Formula; Symmetry; Case; Method; Result
NbFeIrAl; F4̄3m, No. 216; -; PBEsol; "DOS within ~0.4 eV of EF 0.550 states/eV per atom; spin polarization around the Fermi energy 70.96 %; maximum site-projected spin moment 1.049 Bohr magnetons"
GdCrO4; I41/amd; (110) surface, 10.1 Å film; HSE12s; total magnetic moment per atom 1.33 μB per atom